Simulation summary

formula  symmetry  system  functional  remark  result
HfTiCN  R3m, rhombohedral  under uniaxial strain of +3% in the [0001] direction, other dimensions fixed  DFT (r2SCAN)  -  density of states within about 0.2 eV of the Fermi level 0.307 states/eV per atom; mean Fermi velocity 6.585 10⁵ m/s; energy relative to the unstrained cell 15.15 meV/atom; uniaxial stress, positive in tension 14.48 GPa
CuNi₃Co₄  Pmmm, orthorhombic  -  DFT (LDA)  -  density of states within about 0.2 eV of the Fermi level 1.202 states/eV per atom; spin polarisation near the Fermi level -71.87 %; largest spin moment on one atom 1.623 μB
NiRuGeSi  P4mm, tetragonal  at the lattice parameters of RuPtGeSi  revTPSS  -  density of states within about 0.2 eV of the Fermi level 0.394 states/eV per atom; mean Fermi velocity 3.411 10⁵ m/s
β-ZnNi  Pm3̄m, cubic  -  DFT (LDA)  -  density of states within about 0.2 eV of the Fermi level 0.554 states/eV per atom; mean Fermi velocity 4.732 10⁵ m/s
Al₂CuPt  P2/m, monoclinic  (001)-plane biaxial strain: +3%, cell clamped out of plane  PW91  -  density of states within about 0.2 eV of the Fermi level 0.346 states/eV per atom; mean Fermi velocity 7.117 10⁵ m/s
AlCNi₃  Pm3̄m, cubic  (001)-plane biaxial strain: -2.25%, cell clamped out of plane  DFT (LDA)  -  density of states within about 0.2 eV of the Fermi level 0.369 states/eV per atom; energy relative to the unstrained cell 20.33 meV/atom; mean in-plane stress, positive in tension -15.39 GPa
VHfCN  R3m  -  revPBE  -  density of states within about 0.2 eV of the Fermi level 0.442 states/eV per atom; mean Fermi velocity 4.053 10⁵ m/s
PbNi₂Ru  Fm3̄m, cubic  -  DFT-PBE  -  density of states within about 0.2 eV of the Fermi level 1.470 states/eV per atom; mean Fermi velocity 1.550 10⁵ m/s
δ′-Ti₂N  -  (001) plane strained biaxially by +1.6%  DFT-PBE  -  density of states within about 0.2 eV of the Fermi level 0.485 states/eV per atom; energy relative to the unstrained cell 8.484 meV/atom; mean in-plane stress, positive in tension 6.471 GPa
A15 Nb3Al  Pm-3n  -  rSCAN  -  density of states within about 0.2 eV of the Fermi level 1.363 states/eV per atom
C15 Al₂Y  -  (001) plane strained biaxially by +0.5%  DFT-PBEsol  -  density of states within about 0.2 eV of the Fermi level 0.599 states/eV per atom
NbP  Fm3̄m, cubic  -  DFT-PBE  doubtful  density of states within about 0.2 eV of the Fermi level 0.752 states/eV per atom; mean Fermi velocity 6.643 10⁵ m/s
WC-type NbN  -  -  rSCAN  -  density of states within about 0.2 eV of the Fermi level 0.085 states/eV per atom
ordered Hf₀.₅Zr₀.₅N  P4/mmm, tetragonal  at the lattice parameters of HfTiN₂  revPBE  -  density of states within about 0.2 eV of the Fermi level 0.284 states/eV per atom; mean Fermi velocity 10.77 10⁵ m/s
CrWB2  Amm2  on the lattice of NbWB2  DFT-PBEsol  -  density of states within about 0.2 eV of the Fermi level 0.745 states/eV per atom; mean Fermi velocity 3.374 10⁵ m/s
Ti₃TaSi₄  Pmmm, orthorhombic  (001) plane strained biaxially by +0.8%  DFT-PBE  -  density of states within about 0.2 eV of the Fermi level 0.630 states/eV per atom; energy relative to the unstrained cell 0.716 meV/atom; mean in-plane stress, positive in tension 1.257 GPa
Ti₃C₂ MXene  P6₃/mmc, hexagonal  -  PW91  doubtful  density of states within about 0.2 eV of the Fermi level 0.288 states/eV per atom
Mn2NiCo  Pmm2  -  WC  -  density of states within about 0.2 eV of the Fermi level 1.450 states/eV per atom; mean Fermi velocity 2.080 10⁵ m/s; largest spin moment on one atom 0.001 μB
Hf₃Se₅Te  -  two-dimensional crystal, under an in-plane biaxial strain of -2.4%  DFT-PBE  doubtful  density of states within about 0.2 eV of the Fermi level 0.145 states/eV per atom
Bi₂Sn₂Ni₃  Cm, monoclinic  uniaxial strain ∥ [100]: +1%  DFT-PBEsol  -  density of states within about 0.2 eV of the Fermi level 0.446 states/eV per atom; energy relative to the unstrained cell 0.702 meV/atom; uniaxial stress, positive in tension 1.193 GPa
CuRuNb₂  P4/mmm, tetragonal  -  DFT (r2SCAN)  -  density of states within about 0.2 eV of the Fermi level 0.743 states/eV per atom; mean Fermi velocity 3.222 10⁵ m/s
Cd₂LaKO₄  P4/mmm, tetragonal  uniaxial strain ∥ [100]: -0.5%  DFT-PBEsol  -  density of states within about 0.2 eV of the Fermi level 0.098 states/eV per atom; energy relative to the unstrained cell 0.172 meV/atom; uniaxial stress, positive in tension -0.582 GPa
PtNb₂S₂Se₄  P3m1, trigonal  -  rev-vdW-DF2  -  density of states within about 0.2 eV of the Fermi level 0.497 states/eV per atom
RuCo  C2/m  -  DFT-PBEsol  -  density of states within about 0.2 eV of the Fermi level 1.299 states/eV per atom; mean Fermi velocity 3.071 10⁵ m/s; spin polarisation near the Fermi level 8.10 %; largest spin moment on one atom 0.962 μB
Sn₂ZrCaSi₂  Imm2, orthorhombic  -  DFT-PBEsol  -  density of states within about 0.2 eV of the Fermi level 0.536 states/eV per atom
HfSTe  P3m1, trigonal  under uniaxial strain of +2% in the [112̄0] direction, other dimensions fixed  DFT (r2SCAN)  -  density of states within about 0.2 eV of the Fermi level 0.111 states/eV per atom
ζ′-SnAu₅  -  uniaxial strain ∥ [11̄00]: -4.5%  SCAN  -  density of states within about 0.2 eV of the Fermi level 0.256 states/eV per atom
Na₂Tl  P6/mmm, hexagonal  -  DFT-PBEsol  doubtful  density of states within about 0.2 eV of the Fermi level 0.482 states/eV per atom; mean Fermi velocity 5.233 10⁵ m/s
Sn₈AuAg  C222, orthorhombic  -  DFT-PBE  -  density of states within about 0.2 eV of the Fermi level 0.473 states/eV per atom
ScAuGa  P63mc  -0.8% biaxial strain in the (0001) plane  LAK  -  density of states within about 0.2 eV of the Fermi level 0.576 states/eV per atom
Sn₂CuAg₅  Pm, monoclinic  uniaxial strain ∥ [001]: -3.6%  DFT (r2SCAN)  -  density of states within about 0.2 eV of the Fermi level 0.257 states/eV per atom; energy relative to the unstrained cell 6.790 meV/atom; uniaxial stress, positive in tension -3.621 GPa
In₃Pd₂  P3̄m1, trigonal  at the lattice parameters of Ni₂In₃  DFT (r2SCAN)  -  density of states within about 0.2 eV of the Fermi level 0.245 states/eV per atom